Simulation summary

* Li2PtH2 (space group I4/mmm): vdW-DF-cx net magnetic moment μ 0.00 μB/atom